Computed values

Hf$_{8}$Ru$_{2}$CoRh [No. 139]
functional: r2SCAN meta-GGA
formation energy: -0.49 eV/atom

NbIr$_{2}$ [No. 141]
functional: DFT (PBEsol)
formation energy: -0.58 eV/atom

NaLi$_{3}$H$_{4}$Se$_{4}$ [No. 3]
functional: DFT-LDA
remark: doubtful: it includes the strain energy of another functional's geometry
formation energy: -0.65 eV/atom

ScPd6Ga2 [C2/m]
functional: r2SCAN meta-GGA
formation energy: -0.68 eV/atom

Hf$_{3}$ZrTa$_{4}$Nb$_{4}$ [No. 8]
functional: DFT (PBEsol)
formation energy: 0.06 eV/atom

TlCdInBr$_{6}$ [No. 149]
functional: DFT-LDA
remark: doubtful: it includes the strain energy of another functional's geometry
formation energy: -1.10 eV/atom

ScAl$_{2}$Si$_{2}$ [No. 164]
functional: MS2
remark: doubtful: it includes the strain energy of another functional's geometry
formation energy: -0.29 eV/atom

Al$_{4}$TeS$_{5}$ [No. 44]
functional: PET-OMat-S (machine-learned potential)
formation energy: -0.97 eV/atom

HfFe$_{5}$B$_{2}$ [No. 71]
functional: DFT (PBEsol)
formation energy: -0.39 eV/atom

YIrZn [No. 63]
functional: PET-OMAD-S (machine-learned potential)
formation energy: -0.65 eV/atom

SnGe$_{4}$CSi$_{2}$ [No. 1]
functional: r2SCAN meta-GGA
formation energy: 0.19 eV/atom

Ni$_{3}$Cu$_{7}$ [No. 12]
functional: BEEF-vdW
remark: doubtful: it includes the strain energy of another functional's geometry
formation energy: 0.04 eV/atom